First-principles data

1. H₃PO₄-facilitated splitting of the Si–N linkage of Si(NH₂)₃-NH₂ (a molecular model of silicon nitride) by water in aqueous media, extra explicit waters: 3, etchant: 1 M, mechanism: associative: ωB97M-V/SMD//B3LYP-D4 (remark: this method missed its lab check) TS3 electronic energy (H transfer, vs. free reactants) -134.7 kJ/mol, electronic energy ΔE of the fourth reaction intermediate (adduct) referenced to infinitely separated reactants -157.2 kJ/mol, electronic energy ΔE of transition state 4 (Si–N bond rupture) referenced to the free reactants -98.8 kJ/mol
2. Ti(NMe2)4 adsorbed on bare In0.5Ga0.5As(110), molecular adsorption, coverage 0.51 nm⁻²: r²SCAN+rVV10 (remark: the alloy is an ordered stand-in) net atoms-in-molecules (Bader) charge on the adsorbate 0.09 e, shift in the local vacuum level above the surface upon adsorption -1.04 eV
3. hydrogen-terminated Si(001) 2×1 surface, band of the bend of GeH bonded to three Si (2 modes per cell) at the reacting site before the step BH3(g) + H* → BH2* + H2(g) (at a surface Ge atom next to Si), in-plane cell area of 2.4 nm²: rev-vdW-DF2 (remark: not checked against measurements) out-of-plane IR intensity per cell 0.1 km/mol
4. HfO₂:Ba (6.25 cat%) in the monoclinic P21/c phase with compensating V_O on 3.12% of sites, epitaxially strained to the (111) plane of the polar phase at -2% biaxial strain, in its own lowest-energy orientation, single Hf₃₀Ba₂O₆₂ SQS: HSE06 on r²SCAN+rVV10 geometries (remark: not checked against measurements; the monoclinic phase is strongly distorted) ΔE vs. polar Pca21 film -23.6 meV per formula unit
5. regular C-C bond near the SiO₂/4H-SiC interface (polar faces, model 4), 1.1 Å into the 4H-SiC from interface 1, the Si face, (0001), of 4H-SiC against SiO2, at a site bonded to 1 C + 3 Si: HSE (remark: one site in one model) shortest distance across the site, C-C (charge state 0) 1.64 Å
6. Ga₂O₃ in the amorphous phase, O atom (bonded to 4 Ga at 1.93 to 2.20 Å), undefected host, quenched structure no. 8: r²SCAN with semicore states (remark: such values missed their lab check; a learned potential made the glass) electric quadrupole coupling constant C_Q of the O-17 nucleus -2.23 MHz
7. monoclinic HfO2 (P21/c), Ca on Hf's site next to S on O's site, charge -1, spin 1/2, on the O site with 3 Hf at a mean 2.08 Å, about C1 symmetry, nucleus: Hf with 6 O at 2.03 to 2.20 Å and 1 S at 2.47 Å, 2.47 Å from the atom with the most spin: PBEsol on HSE06 geometries (remark: this charge is never the stable one) spin-up minus spin-down electron count in the atom's Voronoi cell 0.003 electrons
8. unmodified ruthenium (10-10), ordered monolayer of the phosphonic acid C4H11O3P (R-PO(OH)2 → RPO3H* + ½ H2, R = butyl), molecules packed at 4.36 per nm², 1 to a cell: rev-vdW-DF2 (remark: this kind of calculation missed its lab check; such tilts were far too large) inclination of the molecular tails to the surface normal 37 degrees
9. amorphous indium gallium oxide with an atomic In:Ga ratio of 1:5, Ga atom (bonded to 4 O; 3.07 Å from the defect) at interstitial H (charge -1; as H on metal; nearest metals In at 1.7 Å, Ga at 2.3 Å, Ga at 2.7 Å, Ga at 2.9 Å and Ga at 3.0 Å): r²SCAN (remark: such values missed their lab check; a learned potential made the glass; usually not the lowest form at this charge; includes a lasting rearrangement of the glass) ⁷¹Ga NMR quadrupolar coupling parameter C_Q 21.5 MHz, asymmetry parameter η of the electric field gradient tensor 0.85
10. a free-standing (001) film of 6 cation layers cut from polar orthorhombic (Pca21) ZrO2, polar axis c, with 1 × (O²⁻ added on the positive face and O²⁻ taken off on the negative face) per 27 Å² cell, faces named by its polarization as cut: r²SCAN+rVV10 (remark: not checked against measurements; the film left that phase as it relaxed, and what it became depends on the search) ⟨dM–O⟩ for μ_4-O at the positive polar surface 2.25 Å, mean Bader partial charge on oxygen atoms bridging 4 cations at the face toward which the polarization points -1.38 e
11. θ-Al₂O₃ (#12), diffusion of aluminum-site beryllium via aluminum vacancies, path: the lowest for long-range travel along one line, charge -4: r²SCAN (remark: the pair may not be bound; a rival form or path lies close; not checked against measurements) energy barrier to migration with the cell volume changed hydrostatically by -1.5% 2.266 eV, energy barrier to migration with the cell volume changed hydrostatically by +1.5% 2.071 eV, activation energy for migration under +2% biaxial strain in the (001) plane 1.603 eV, migration energy at -1% strain under uniaxial stress along [100] 2.111 eV, migration energy at +1% strain under uniaxial stress along [100] 2.209 eV
12. wurtzite ZnO containing 8.33 at.% cadmium relative to total cations, (0001) epitaxial film, +3% biaxial strain, alloy modeled by one Zn₄₄Cd₄O₄₈ SQS: r²SCAN+rVV10 (remark: not checked against measurements) c-axis longitudinal speed of sound under open-circuit conditions 5.68 km/s
13. Aurivillius-phase SrBi2Ta2O9 (Cmc21), Al on Ta's site: HSE (remark: this charge state isn't settled) nearest-neighbour Al–O distance, charge state +4 1.82 Å, distance of the Al atom from the lattice site, charge +4 0.35 Å, nearest-neighbour Al–O distance, charge state +2 1.79 Å, distance of the Al atom from the lattice site, charge +2 0.44 Å, nearest-neighbour Al–O distance, charge state +1 1.88 Å, distance of the Al atom from the lattice site, charge +1 0.28 Å
14. excess helium atom in a-Ta₄N₅, averaged over the simulated samples, no tunneling contribution: r²SCAN + harmonic transition-state theory (remark: not checked against measurements; a cell of the glass isn't fully settled; the settled glass's own saddles weren't calculated, which makes the barrier unsure; for H in metallic glasses such barriers are mostly above the measured ones; a learned potential made the glass; may be off by several orders of magnitude) diffusion coefficient at 25 °C as log₁₀(D/(m²/s)) -55.8, diffusion coefficient at 100 °C as log₁₀(D/(m²/s)) -45.9, diffusion coefficient at 400 °C as log₁₀(D/(m²/s)) -28.4
15. adsorbed indium cluster of 2 atoms on clean RuO₂(110), most stable cluster geometry obtained, surface reaction not included: r²SCAN+rVV10 (remark: this method missed its lab check; the slab's magnetism may be an artefact) energy per atom to break the cluster up completely into isolated adatoms on the surface -0.13 eV, E_detach (one atom to an isolated adatom) -0.26 eV, binding energy per atom relative to free atoms (positive = bound) 3.17 eV
16. α-cristobalite SiO₂(101) surface with 4.9 single silanol groups per nm², band of the bend of OH bonded to Hf and Si (one mode per cell) at the reacting site before the step O-Hf(OMe)3* + H2O → O-Hf(OH)(OMe)2* + MeOH (earlier: Hf(OMe)4 monomer binds at O-H and loses OMe as MeOH), in-plane cell area of 1.6 nm²: r²SCAN+rVV10 (remark: not checked against measurements) out-of-plane IR intensity per cell 58 km/mol
17. non-crystalline In–Ga–Zn oxide with [In]:[Ga]:[Zn] = 1:3:2, O atom (neighbours Ga at 1.93 Å (which has 4 O), Ga at 1.93 Å (4 O), Zn at 1.99 Å (4 O), Zn at 2.16 Å (4 O); 1.76 Å from the defect) at an O vacancy (charge +2; the missing O was bonded to 1 In, 1 Ga and 2 Zn; nearest metals Ga at 2.0 Å, Zn at 2.1 Å, Zn at 2.5 Å, In at 2.7 Å and Ga at 3.5 Å), spectral broadening 1 eV, measured ZnO peak used as the energy calibration standard: LAK with a full core hole on r²SCAN geometries (remark: not checked against measurements; a learned potential made the glass; includes a lasting rearrangement of the glass) O K-edge absorption cross section at the 1st of 3 peaks 1.67 Mb, peak absorption cross section at the oxygen K edge (2nd peak out of 3) 0.66 Mb, O K-edge XANES peak cross-section (peak 3 of 3) 0.45 Mb
18. diamond (C), substitutional sulfur impurity, net charge +2 e: r²SCAN + T-matrix (remark: not checked against measurements) ν_res, lowest resonant scattering frequency of phonons, sharp or broad, from phase shifts 15 THz
19. wurtzite AlN (#186), defect pair of hafnium substituting for aluminum and zirconium substituting for aluminum, charge 0, spin 1, about Cs symmetry, nucleus: Al with 4 N at 1.86 to 1.90 Å, 3.2 Å from the atom with the most spin, mean of 2 alike: HSE (remark: the ground state is unsure; the isotropic part lacks core polarization) smallest-magnitude principal component of A(²⁷Al) 2.20 MHz, aluminum-27 A-tensor principal value ranked second by magnitude 2.76 MHz, largest-magnitude principal value of the ²⁷Al hyperfine tensor 3.72 MHz
20. pristine NiSi(010) in the Pnma setting with b as the smallest lattice parameter, C atom (in C6H7; bonded to H and 2 C, and to Ni of the surface; one of 3 alike) of reacted Pt(MeCp)Me3 (split into C2H6Pt (on Ni and Si), C6H7 (on Ni and Si) and CH3 (on Si)), adsorbate coverage of 0.89 per nm²: PBEsol ΔSCF on r²SCAN+rVV10 geometries (remark: not checked against measurements; the thin slab distorts; the surface is metastable, as it has a lower form; other products may be lower) core-level C 1s binding-energy shift (relative to C bonded to H, 2 C and Pt in gaseous Pt(MeCp)Me3, a weighted mean over 4 such atoms, after adding the adsorbate-free surface's work function) -1.07 eV
21. H interstitial near the Si(111) interface with Si₃N₄, 5.8 Å deep in the Si from interface 1, bonds to 2 Si at charge +1 vs. 1 Si at charge -1: r²SCAN (remark: one site in one model; shallow levels aren't counted) stable defect charge at EF − EV = 0, with EV that of Si 1 e, defect charge state with the Fermi level at the Si conduction band edge -1 e
22. germanium vacancy close to the Ge(001)/HfO₂ interface, on the Ge side, 3.2 Å from interface 1 (HfO₂ on the top (001) face of Ge), site with 4 Ge nearest neighbors: r²SCAN (remark: one site in one model; shallow levels aren't counted; includes a wider rearrangement of the stack) thermodynamically stable charge state across the entire band gap of Ge 2 e
23. loss of one F atom from adsorbed CF₂ to the Mo(110) surface, leaving CF* and F*: RPBE//rev-vdW-DF2 (remark: not checked against measurements) ΔrE for separately adsorbed species -2.34 eV
24. CHCCO on Rh(100): RPBE//rev-vdW-DF2 (remark: the same calculation in rev-vdW-DF2 missed its lab check) E_f [CH₄(g)/H₂O(g)/H₂(g) reference] 4.49 eV